Simulation summary

We ran PET-OMat-S+D3(BJ) (machine-learned potential) on B$_{2}$AsSb (R3m, #160) ([0001] axis strained uniaxially by +3%) and found that its strain energy is 10.75 meV atom⁻¹ and its σ$_{uniaxial}$ (tensile > 0) is 7.331 GPa. When InP (indium monophosphide) (+1.5% [001] uniaxial strain, lateral dimensions fixed) is calculated with LDA, the strain energy is 1.657 meV atom⁻¹ and the σ$_{uniaxial}$ (tensile > 0) is 1.507 GPa. When AlBP2 (P-4m2) (-2.25% biaxial strain in the (110) plane) is calculated with GGA-PBE, the strain energy is 11.07 meV atom⁻¹ and the average in-plane stress (σ$_{xx}$ + σ$_{yy}$)/2 (tensile > 0) is -5.007 GPa. When MgZnO$_{2}$ (P3m1, #156) ((0001) in-plane biaxial strain of -1.5%) is calculated with LDA, the strain energy is 3.684 meV atom⁻¹ and the average in-plane stress (σ$_{xx}$ + σ$_{yy}$)/2 (tensile > 0) is -3.301 GPa. We ran PET-MAD-S 1.6 (machine-learned potential) on Li2CN2 (I4/mmm) (+3% biaxial strain in the (001) plane) and found that its strain energy is 4.203 meV atom⁻¹ and its average in-plane stress (σ$_{xx}$ + σ$_{yy}$)/2 (tensile > 0) is 1.876 GPa. We ran GGA-PBE on AgAlS$_{2}$ (silver thioaluminate) (P3m1, #156) (+1.5% [0001] uniaxial strain, lateral dimensions fixed) and found that its strain energy is 2.071 meV atom⁻¹ and its σ$_{uniaxial}$ (tensile > 0) is 2.436 GPa. We ran PET-OMAD-S (machine-learned potential) on hcp Mg (P63/mmc) (+3% biaxial strain in the (0001) plane) and found that its strain energy is 8.749 meV atom⁻¹ and its average in-plane stress (σ$_{xx}$ + σ$_{yy}$)/2 (tensile > 0) is 1.953 GPa. When Au (gold) ((001) in-plane biaxial strain of -1%) is calculated with EAM (force field), the strain energy is 0.774 meV atom⁻¹ and the average in-plane stress (σ$_{xx}$ + σ$_{yy}$)/2 (tensile > 0) is -0.757 GPa. We ran MACE-MPA-0 (machine-learned potential) on cubic boron monoarsenide ([001] axis strained uniaxially by +2.4%) and found that its strain energy is 3.741 meV atom⁻¹ and its σ$_{uniaxial}$ (tensile > 0) is 3.697 GPa. We ran GGA-PBEsol on 6H-SiC (P63mc) (-0.8% uniaxial strain along [0001]) and found that its strain energy is 1.136 meV atom⁻¹ and its σ$_{uniaxial}$ (tensile > 0) is -4.334 GPa. When zincblende aluminum monophosphide (F$\bar{4}$3m, #216) ((110) in-plane biaxial strain of +0.8%) is calculated with PET-OMAD-S (machine-learned potential), the strain energy is 1.357 meV atom⁻¹ and the average in-plane stress (σ$_{xx}$ + σ$_{yy}$)/2 (tensile > 0) is 1.313 GPa. We ran r²SCAN on CaZn$_{2}$Sb$_{2}$ (P$\bar{3}$m1, #164) ((0001) in-plane biaxial strain of -1%) and found that its strain energy is 1.939 meV atom⁻¹ and its average in-plane stress (σ$_{xx}$ + σ$_{yy}$)/2 (tensile > 0) is -1.249 GPa. When wurtzite ZnS (P63mc) (+1.6% biaxial strain in the (0001) plane, other dimensions held) is calculated with PET-OMat-S (machine-learned potential), the strain energy is 5.424 meV atom⁻¹ and the average in-plane stress (σ$_{xx}$ + σ$_{yy}$)/2 (tensile > 0) is 2.512 GPa. We ran LDA on zinc-blende GaAs (F-43m) (+1.2% uniaxial strain along [110]) and found that its strain energy is 1.107 meV atom⁻¹ and its σ$_{uniaxial}$ (tensile > 0) is 1.400 GPa. We ran MACE-MPA-0 (machine-learned potential) on InAlP$_{2}$ (P3m1, #156) ((0001) in-plane biaxial strain of -0.8%) and found that its strain energy is 1.647 meV atom⁻¹ and its average in-plane stress (σ$_{xx}$ + σ$_{yy}$)/2 (tensile > 0) is -1.411 GPa. We ran MACE-MPA-0 (machine-learned potential) on Ta$_{2}$NbN$_{3}$ (R32, #155) ((0001) in-plane biaxial strain of +1.2%) and found that its strain energy is 7.854 meV atom⁻¹ and its average in-plane stress (σ$_{xx}$ + σ$_{yy}$)/2 (tensile > 0) is 9.521 GPa. We ran PET-OMat-S+D3(BJ) (machine-learned potential) on CdTe (cadmium(II) telluride) ((111)-plane biaxial strain: +2.25%, cell clamped out of plane) and found that its strain energy is 9.476 meV atom⁻¹ and its average in-plane stress (σ$_{xx}$ + σ$_{yy}$)/2 (tensile > 0) is 1.864 GPa. When antifluorite Li2Se (Fm-3m) (-0.8% uniaxial strain along [001]) is calculated with PET-OMAD-S (machine-learned potential), the strain energy is 0.183 meV atom⁻¹ and the σ$_{uniaxial}$ (tensile > 0) is -0.428 GPa. When Pt$_{2}$Al$_{3}$ (P$\bar{3}$m1, #164) ((0001) in-plane biaxial strain of +3%) is calculated with MEAM (force field), the strain energy is 27.55 meV atom⁻¹ and the average in-plane stress (σ$_{xx}$ + σ$_{yy}$)/2 (tensile > 0) is 8.599 GPa. We ran PET-MAD-S 1.6 (machine-learned potential) on ZnSe (zinc monoselenide) ((001) in-plane biaxial strain of +0.75%) and found that its strain energy is 0.706 meV atom⁻¹ and its average in-plane stress (σ$_{xx}$ + σ$_{yy}$)/2 (tensile > 0) is 0.626 GPa. When cubic trilithium antimonide (+3.6% shear, axes [001] and [110]) is calculated with CHGNet 0.3.0 (machine-learned potential), the strain energy is 1.044 meV atom⁻¹ and the τ is 0.567 GPa. We ran LDA on InGaN$_{2}$ (P3m1, #156) ((0001)-plane biaxial strain: -3%, cell clamped out of plane) and found that its strain energy is 28.38 meV atom⁻¹ and its average in-plane stress (σ$_{xx}$ + σ$_{yy}$)/2 (tensile > 0) is -12.25 GPa. We ran GGA-PBEsol on rocksalt potassium fluoride ((001)-plane biaxial strain: +2%, cell clamped out of plane) and found that its strain energy is 2.748 meV atom⁻¹ and its average in-plane stress (σ$_{xx}$ + σ$_{yy}$)/2 (tensile > 0) is 1.487 GPa. When Ag (Fm-3m) (+4.5% shear strain between [001] and [110]) is calculated with GGA-PBEsol (remark: doubtful), the strain energy is 3.457 meV atom⁻¹.